DFT results

Calculations on FeLiF₄ (space group Cmmm) with PBEsol+SOC yield a magnetic moment of 0.00 μB per atom.

Calculations on Al₂ZnCr (space group I4̄m2) (at the lattice parameters of WZnAl₂) with HSE06 yield a magnetic moment of 0.71 μB per atom.

With LDA, we obtain for In₂Ti₃ (space group R3̄m) a magnetic moment of 0.19 μB per atom.

Calculations on MnCd₃Se₄ (space group R3m) with PBEsol (remark: not the ground state) yield a magnetic moment of 0.62 μB per atom.

Calculations on WMoV₂O₁₀ (space group P4̄) with LDA+SOC (remark: not the ground state) yield a magnetic moment of 0.12 μB per atom.

Calculations on D019 Co₃W (space group P6₃/mmc) (+1.5% equibiaxial strain in (101̄0)) with BEEF-vdW yield a magnetic moment of 0.24 μB per atom.

Calculations on GaAl₃Mn₄Ge₄ (space group I4mm) with PBEsol yield a magnetic moment of 0.55 μB per atom.

With LDA, we obtain for MnGa (space group P213) (at 15 GPa) a magnetic moment of 0.94 μB per atom.